WGaS4 (space group C2/m) / DFT (r2SCAN) / atomic volume: 19.3 Å³ per atom